First-principles data

| compound | case | method | remark | result |
|---|---|---|---|---|
| amorphous SiO2 with 4.1 OH per nm² | etch step (*O)3Si(OH) + HF(g) → (*O)3SiF + H2O(g) (HF replacing OH), at a site where one Si atom starts bonded to O at 1.59, O at 1.61, O at 1.64, O at 1.65 Å, 1.45 nm² cell | ωB97M-V//r²SCAN+rVV10 | r2SCAN+rVV10 missed its lab check on barriers; a lower path may exist; one patch of a glass that a learned potential made; one site of one small amorphous model; the surface is metastable, as it has a lower form | ΔE‡ relative to the adsorbed state 1.52 eV; saddle-point energy relative to the separated reactants 0.90 eV; energy barrier of the back reaction from the adsorbed products 1.71 eV |
| H-covered Si(001)-2×1 with unrebonded SB steps | reaction PH3(g) + H* → PH2* + H2(g) (exchange with a surface group; the two bonds swap partners) at a surface Si atom at a step's edge, 4.73 nm² cell | rev-vdW-DF2//r²SCAN+rVV10 | not checked against measurements | transition-state energy relative to the adsorbed state 2.15 eV; ΔETS with reactants at infinite separation as reference 1.93 eV; reverse barrier height with respect to the products in their adsorbed state 2.08 eV; overall barrier height, largest energy difference between any state and a later, higher one, counting desorption 2.15 eV |